Computed values

[rev-vdW-DF2] Si_Ni substitutional defect 3.8 Å beneath the Ni-terminated (100) surface of δ-Ni2Si, indexed with b < a < c, Si off-site after relaxation (remark: run without spin, though it may be magnetic; a host atom moved far off its site): height of Si above the clean surface's top atoms = -1.84 Å, displacement of Si from the lattice site = 1.95 Å, distance from Si to the nearest Ni = 2.24 Å, distance from Si to the nearest Si = 2.47 Å, Bader charge of Si = 0.51 e, largest displacement of a host atom = 1.21 Å
[rev-vdW-DF2] surface-bound atomic silicon on palladium (100), Si at 1.6 at./nm², strongest binding site: height of Si above the clean surface's top atoms = 0.89 Å, distance from Si to the nearest Pd = 2.27 Å, Bader charge of Si = 1.12 e
[rev-vdW-DF2] one Si atom filling a single Ni vacancy 2.1 Å beneath the Al/Ni-terminated (110) facet of NiAl: height of Si above the clean surface's top atoms = -1.78 Å, displacement of Si from the lattice site = 0.39 Å, distance from Si to the nearest Ni = 2.46 Å, distance from Si to the nearest Al = 2.55 Å, Bader charge of Si = -1.15 e, largest displacement of a host atom = 0.42 Å